{"formula": "NbAg2LiSe4", "sg": "P-42m, no. 111", "xc": "PBEsol", "electron effective mass [m_0]": 1.10}
{"formula": "AuLaCa2Se4", "sg": "Cmmm, no. 65", "xc": "r2SCAN", "electron effective mass [m_0]": 0.26}
{"formula": "TlY2RbSe4", "sg": "P-6m2, no. 187", "xc": "r2SCAN", "electron effective mass [m_0]": 0.72}
{"formula": "CdPb5Se3Te3", "sg": "P3m1, no. 156", "case": "(11-20) in-plane biaxial strain of -4.5%", "xc": "HSE06", "electron effective mass [m_0]": 0.18}
{"formula": "Hf2RuPdP2", "sg": "Ama2", "xc": "PBEsol", "remark": "doubtful: two programs disagree under PBEsol", "electron effective mass [m_0]": 0.39}
{"formula": "copper aluminum ditelluride", "sg": "Pmn2_1, no. 31", "xc": "SG4", "remark": "doubtful: the gap is so narrow that the bands may be inverted", "electron effective mass [m_0]": 0.08}
{"formula": "strontium oxide", "sg": "Pm-3m, no. 221", "xc": "WC", "electron effective mass [m_0]": 0.50, "experimental value": "SrO (Fm-3m): electron mass 0.77 m_e (polaron, Hall mobility)"}
{"formula": "NiAs-type magnesium telluride", "sg": "P6_3/mmc, no. 194", "xc": "LDA (VWN)", "electron effective mass [m_0]": 0.28}
{"formula": "ZnSn2S2Se", "sg": "Cmc2_1, no. 36", "xc": "PBEsol", "electron effective mass [m_0]": 0.51}
{"formula": "C16H2Br2F10N4", "sg": "P-1, no. 2", "case": "6 GPa", "xc": "r²SCAN+D3(BJ)", "electron effective mass [m_0]": 3.01}
{"formula": "CaGe4O9", "sg": "C2, no. 5", "case": "under biaxial strain of +1% in the (010) plane, other dimensions fixed", "xc": "PBEsol", "electron effective mass [m_0]": 0.34}
{"formula": "C5H8F4N2O", "sg": "C2/c", "case": "+1.5% biaxial strain in the (001) plane, other dimensions held", "xc": "rVV10", "remark": "doubtful", "electron effective mass [m_0]": 3.06}
{"formula": "CS14", "sg": "R-3m, no. 166", "case": "under biaxial strain of +3% in the (0001) plane, other dimensions fixed", "xc": "HSE06+D3", "electron effective mass [m_0]": 0.74}
{"formula": "HfAg2S2Se", "sg": "C2/m, no. 12", "case": "-1% [010] uniaxial strain", "xc": "r2SCAN", "electron effective mass [m_0]": 2.21}
{"formula": "MoW2Se6", "sg": "P-6m2, no. 187", "xc": "optB88-vdW", "electron effective mass [m_0]": 0.83}
{"formula": "C30H18", "sg": "C2/c, no. 15", "case": "6 GPa", "xc": "non-SCC DFTB+LJ (tight binding)", "electron effective mass [m_0]": 2.67}
{"formula": "cubic sodium niobate", "xc": "WC", "remark": "doubtful", "electron effective mass [m_0]": 0.39}
{"formula": "Si3GeC2", "sg": "Cmc2_1, no. 36", "case": "uniaxial ε_[100] = +1%, ε⊥ = 0", "xc": "r2SCAN", "electron effective mass [m_0]": 0.31}
{"formula": "SnRhZrLi", "sg": "F-43m, no. 216", "xc": "M06-SX", "electron effective mass [m_0]": 2.10}
{"formula": "C2H4N4", "sg": "P2_1/c, no. 14", "case": "0.5 GPa", "xc": "optB88-vdW", "remark": "doubtful", "electron effective mass [m_0]": 1.46}
{"formula": "ZnSrGe2O6", "sg": "R-3, no. 148", "xc": "PBEsol+D3(BJ)+U", "electron effective mass [m_0]": 0.38}
{"formula": "C18H8N4O2", "sg": "C2/m, no. 12", "case": "2 GPa", "xc": "HSE06+D3(BJ)", "remark": "doubtful", "electron effective mass [m_0]": 1.24}
{"formula": "AgKC2N2", "sg": "R-3m, no. 166", "case": "-1% [1-100] uniaxial strain", "xc": "TASK", "remark": "doubtful", "electron effective mass [m_0]": 1.00}
{"formula": "AuCdF5", "sg": "P-1, no. 2", "case": "(001) in-plane biaxial strain of -1.5%", "xc": "r2SCAN", "remark": "doubtful", "electron effective mass [m_0]": 5.01}